Within DFT (PBEsol), B19 MoRh (space group Pmma) is found to have a D(E) averaged from about 0.2 eV below to about 0.2 eV above EF of 0.771 states/eV per atom and a mean magnitude of the group velocity on the Fermi surface of 5.169 10⁵ m/s. GaAlNAs (space group R3m) (+1.2% shear strain between [0001] and [11-20]) was studied in DFT-LDA, where its D(E) averaged from about 0.2 eV below to about 0.2 eV above EF equals 0.155 states/eV per atom, its mean magnitude of the group velocity on the Fermi surface equals 5.113 10⁵ m/s, its ΔE vs. the undeformed cell equals 0.268 meV per atom and its τ equals 0.454 GPa. RhIrCu4 (space group P4/mmm) was studied in hybrid DFT (HSE06), where its D(E) averaged from about 0.2 eV below to about 0.2 eV above EF equals 0.596 states/eV per atom. Lu3SnC (space group Pm-3m) (on the lattice of Sc3SnC) was studied in DFT (PBEsol), where its D(E) averaged from about 0.2 eV below to about 0.2 eV above EF equals 0.333 states/eV per atom, its directionally averaged bare plasma frequency equals 3.662 eV and its ρ0λ averaged over transport directions equals 19.55 10⁻¹⁶ Ω m². Within BEEF-vdW, RbLiZnF6 (space group P312) (-0.75% uniaxial strain along [0001]) (remark: doubtful: the average over energy may be far from the value at the Fermi level itself, and can even change the other way) is found to have a D(E) averaged from about 0.2 eV below to about 0.2 eV above EF of 1.727 states/eV per atom. Within r2SCAN+D3(BJ)-ATM, SrMgPtGe2 (space group I-4m2) (+1.5% biaxial strain in the (001) plane) is found to have a D(E) averaged from about 0.2 eV below to about 0.2 eV above EF of 0.329 states/eV per atom, a ΔE vs. the undeformed cell of 3.901 meV per atom and an average in-plane stress (tensile positive) of 1.891 GPa. Pt (space group Fm-3m) (+1% biaxial strain in the (110) plane, other dimensions held) was studied in SOGGA, where its D(E) averaged from about 0.2 eV below to about 0.2 eV above EF equals 1.787 states/eV per atom, its mean magnitude of the group velocity on the Fermi surface equals 4.327 10⁵ m/s, its directionally averaged bare plasma frequency equals 8.812 eV, its ρ0λ averaged over transport directions equals 3.447 10⁻¹⁶ Ω m², its ΔE vs. the undeformed cell equals 6.047 meV per atom and its average in-plane stress (tensile positive) equals 6.214 GPa. As measured, unstrained Pt (Fm-3m) has a plasma energy of 6.6 eV (300 K, infrared Drude fit). WNb2Mo3 (space group P4/mmm) was studied in OFR2, where its D(E) averaged from about 0.2 eV below to about 0.2 eV above EF equals 0.517 states/eV per atom.